Computed values

| Formula | Space group | System | Theory | Remark | Result |
|---|---|---|---|---|---|
| nickeline (NiAs) | P6$_{3}$/mmc, hexagonal | - | RPBE+SOC | - | density of states within about 0.2 eV of the Fermi level 0.590 states/eV per atom |
| TaWMo$_{2}$C$_{4}$ | P$\bar{6}$m2, hexagonal | - | PBE | - | density of states within about 0.2 eV of the Fermi level 0.296 states/eV per atom |
| Mn6Ni2CN | P4/mmm | - | revPBE | - | density of states within about 0.2 eV of the Fermi level 0.557 states/eV per atom; spin polarisation near the Fermi level -5.84 %; largest spin moment on one atom 2.720 μB |
| hcp Fe | P6$_{3}$/mmc, hexagonal | - | PBE | doubtful | density of states within about 0.2 eV of the Fermi level 1.268 states/eV per atom; mean Fermi velocity 3.500 10⁵ m/s |
| TiN | P$\bar{6}$m2, hexagonal | same cell size and shape as WN | PBEsol | - | density of states within about 0.2 eV of the Fermi level 0.574 states/eV per atom; mean Fermi velocity 2.803 10⁵ m/s; spin polarisation near the Fermi level 33.43 %; largest spin moment on one atom 0.623 μB |
| CaAl2 | P6/mmm | started as P6/mmm | rSCAN | - | density of states within about 0.2 eV of the Fermi level 0.420 states/eV per atom; mean Fermi velocity 7.770 10⁵ m/s |
| L12 Fe$_{3}$Ni | - | - | PBE | - | density of states within about 0.2 eV of the Fermi level 1.213 states/eV per atom; spin polarisation near the Fermi level -59.42 %; largest spin moment on one atom 2.553 μB |
| Pt$_{3}$Se$_{4}$S$_{2}$ | R3, rhombohedral | under biaxial strain of -1% in the (0001) plane | rev-vdW-DF2 | doubtful | density of states within about 0.2 eV of the Fermi level 0.151 states/eV per atom |
| Be3ZnS2Se2 | I4/mmm | - | LDA | doubtful | density of states within about 0.2 eV of the Fermi level 0.084 states/eV per atom |
| RhCu$_{3}$ | R$\bar{3}$m, rhombohedral | - | RPBE | - | density of states within about 0.2 eV of the Fermi level 0.710 states/eV per atom; mean Fermi velocity 4.134 10⁵ m/s |
| TaMoS$_{4}$ | P$\bar{6}$m2, hexagonal | (0001)-plane biaxial strain: +2.4%, cell clamped out of plane | vdW-DF-cx | - | density of states within about 0.2 eV of the Fermi level 0.405 states/eV per atom |
| SrPtSb | P-6m2 | - | PBE+SOC | - | density of states within about 0.2 eV of the Fermi level 0.493 states/eV per atom; mean Fermi velocity 5.954 10⁵ m/s |